Simulation summary

* FeCu5Pt2 (I4/mmm): DFT (PBEsol) (remark: not the ground state) net magnetic moment 0.46 μB per atom
* MgPd2Cu (P4/mmm, No. 123): DFT (r2SCAN) resistivity times mean free path, ρλ (in the basal plane) 14.56 10⁻¹⁶ Ω m², resistivity times mean free path, ρλ (along c) 19.44 10⁻¹⁶ Ω m²
* BaPbCu4O6 (C2/m): HSEsol volume 13.9 Å³ per atom
* SICl (P1, No. 1), fixed SeICl cell: SevenNet-l3i5+D3(BJ) (machine-learned potential) lowest optical phonon at the zone centre (negative if imaginary) 34.92 cm⁻¹
* rock-salt CaO (Fm-3m): AM05 highest zone-centre vibration of the computed cell 383.0 cm⁻¹
* Ti3AlC (Pm-3m, No. 221): SCAN+rVV10 density of states within about 0.4 eV of the Fermi level 0.639 states/eV per atom
* HfZr2TiO8 (P-42m, No. 111), +1% (100) biaxial strain, out-of-plane dimension fixed: DFT (r2SCAN) mean distance to the nearest neighbour 2.004 Å, shortest distance from Zr to its first shell of neighbours 2.101 Å, longest distance from Zr to its first shell of neighbours 2.369 Å
* Al4N3P (Pm, No. 6), biaxial ε_∥ = +3%, (001) plane: DFT (PBEsol) volume 13.0 Å³ per atom
* ZnSnSeO6 (P312, No. 149): DFT (PBEsol) shear modulus (Hill average) 44.17 GPa, Young's modulus (Hill average) 119.7 GPa, elastic constant C11 285.4 GPa, elastic constant C12 149.8 GPa, elastic constant C13 65.95 GPa
* Ti2W (I4/mmm), +1.5% biaxial strain in the (001) plane: SevenNet-0 (machine-learned potential) (remark: without LO-TO splitting) highest zone-center phonon frequency 251 cm⁻¹
* Y2SSeH2 (P-3m1): MACE-MPA-0+D3(BJ) (machine-learned potential) elastic constant C44 71.75 GPa, Poisson's ratio (Hill average) 0.212, longitudinal speed of sound in a polycrystal 6.130 km/s, transverse speed of sound in a polycrystal 3.707 km/s, elastic Debye temperature 487.1 K
* Sc2AsTe (P6_3/mmc, No. 194), -3% (0001) biaxial strain, out-of-plane dimension fixed: PET-OMat-S (machine-learned potential) (remark: without LO-TO splitting) highest zone-center phonon frequency 268 cm⁻¹
* ordered AlP0.5As0.5 (P3m1, No. 156): hybrid DFT (HSE06) (remark: without LO-TO splitting) highest zone-center phonon frequency 470 cm⁻¹
* BaLaScHfO6 (R3, No. 146): hybrid DFT (HSE06) calculated band gap 5.84 eV
* ZnBeSe2 (I-42d), +3% shear strain between [110] and [001]: DFT (PBEsol) lowest optical phonon at the zone centre (negative if imaginary) 84.78 cm⁻¹, mean electronic relative permittivity 6.735, long-wavelength refractive index (mean over directions) 2.595
* Zr2RuSi2 (Immm, No. 71): DFT (r2SCAN) longest distance from Si to its first shell of neighbours 2.414 Å
* Si3C (R3m), at 7.5 GPa: DFT (LDA) volume 13.3 Å³ per atom
* Zr2Ge (I4/mcm, No. 140): DFT (LDA) formation energy -0.82 eV per atom
* BaSbAs (Amm2), at 1.5 GPa: DFT (PBEsol) (remark: doubtful) density of states within about 0.2 eV of the Fermi level 0.296 states/eV per atom
* HfPt2Ge3 (Pm, No. 6): HSE03 density of states within about 0.2 eV of the Fermi level 0.449 states/eV per atom
* Sc4NiCu3 (P4/mmm, No. 123): DFT (LDA) density of states within about 0.2 eV of the Fermi level 0.727 states/eV per atom
* FeSi4 (Fmmm): v2-sregTM calculated band gap 0.00 eV
* AuAgS4 (P2/c, No. 13): hybrid DFT (HSE06) mean electron effective mass 0.31 electron masses
* NaSc2BiO6 (R3): DFT (PBEsol) volume 12.7 Å³ per atom
* BaCuZnGa (R3m, No. 160): DFT (PBEsol) elastic Debye temperature 227.6 K
* AlBAs2 (P-4m2, No. 115), +1.5% (001) biaxial strain, out-of-plane dimension fixed: hybrid DFT (HSE06) calculated smallest direct gap 1.219 eV, energy relative to the unstrained cell 5.584 meV/atom, mean in-plane stress, positive in tension 3.221 GPa
* Ni2CuAl2 (P3m1): PET-OMat-S (machine-learned potential) lowest optical phonon at the zone centre (negative if imaginary) 133.1 cm⁻¹
* Ba2Zn3 (P-3m1, No. 164): rSCAN density of states within about 0.2 eV of the Fermi level 0.776 states/eV per atom
* RePd8 (I4/mmm, No. 139): MACE-MPA-0 (machine-learned potential) volume 15.2 Å³ per atom
* PtAl (C2/m, No. 12): DFT (PBEsol) formation energy -0.98 eV per atom [experiment: PtAl (P213): formation enthalpy -47.95 kcal/mol (298 K)]
* Sc4AuIn3 (P4/mmm, No. 123): hybrid DFT (HSE06) formation energy -0.58 eV per atom
* CrMo2Ru6Si3 (Immm, No. 71): PBEsol+DMFT largest lasting moment of a d shell in the paramagnet 2.519 μB, largest instantaneous moment of a d shell 2.947 μB